Calculated properties

At the DD-PBE0 on HSE06 geometries level, a Ga antisite on the As site neighboring a N-for-As substitution in GaAs (charge +1, spin 1/2, about C1 symmetry, nucleus: As with 4 Ga at 2.44 to 2.46 Å, 4.06 Å from the atom with the most spin) (remark: the isotropic part lacks core polarization) shows an isotropic hyperfine coupling to arsenic-75 of 20.2 MHz and an axial hyperfine interaction parameter b for ⁷⁵As (where A∥ = a + 2b) of 12.8 MHz.